Simulation summary

The (010) surface of Sr2CaP4 [Fdd2] (12.8 Å film) was studied in HSE06, where its mean nearest-neighbour (NN) spacing equals 2.558 Å, its z_max − z_min of the slab's atomic positions equals 11.42 Å and its min. internuclear distance equals 2.210 Å. Within GGA-PBEsol, the neutral V_Co defect (site 2 of 3) in IrCo5Al2 [Amm2] (supercell size: 32 atoms) is found to have a density of electronic states g(E) within roughly 0.4 eV on either side of the Fermi level of 1.266 states/eV per atom, a spin polarisation near the Fermi level of -57.33 %, a total spin magnetic moment of the cell of 26.61 μ_B and a largest local magnetic moment (spin contribution) of 1.497 μ_B. Ru2Ir3Zn [P4/mmm] was studied in LDA (VWN), where its calculated band-gap energy equals 0.00 eV. The Mg_Li defect in Li2VGeO5 [P4/nmm] (with 12.5% magnesium) was studied in HLE16, where its calculated largest gap near EF equals 1.384 eV and its calculated E_gap (HOMO-LUMO) equals 0.000 eV.